DFT results

inverse spinel MgIn2S4 (Imma, no. 74); RPBE (remark: in the model cell's axes, which needn't be the real crystal's); elastic constant C11 106 GPa; elastic constant C12 27.4 GPa; elastic constant C13 50.7 GPa; elastic constant C33 79.2 GPa; elastic constant C44 36.2 GPa; elastic constant C66 14.1 GPa